Simulation summary

* PtSiZn [P4/nmm]: r2SCAN density 9.71 g/cm³, energy above competing phases 31 meV/atom, cohesive energy 4.43 eV/atom, states at Fermi level 0.34 per eV per atom
* NpPo2 [P4/nmm]: r2SCAN energy of formation -1.0 eV per atom
* inverse perovskite Ba3OSi (121): r2SCAN+rVV10 (remark: perhaps lowered by a distortion) surface energy 0.6 J/m²
* CuHNi [P4/mmm]: r2SCAN+rVV10 calculated band gap 0.0 eV
* F5I [I4mm]: r2SCAN density-of-states mass of the electrons 3.53 mₑ, electron mass in the lightest direction 0.60 mₑ, electron mass in the heaviest direction 5.01 mₑ, electrons' distance to the next band at their edge 1.66 eV, density-of-states mass of the holes 13.36 mₑ, hole mass in the lightest direction 4.13 mₑ
* CdS on +0.8%-strained Ga3InAs4 (anion first): HSE06 with PBE spin-orbit shift and PBE potential alignment (remark: positive if it keeps its carrier in the second material) valence band offset 1.06 eV, conduction band offset 0.331 eV
* VV⁰ in 3C-SiC with cap Sn+Sn+Sn at (+2, +2, +2)% strain: PBE zero-phonon line 1.233 eV, Huang-Rhys factor S 0.892, Stark dipole along z -4.18 D
* Ba2CuSi [R3m], (0001) surface: r2SCAN surface energy 0.3 J/m²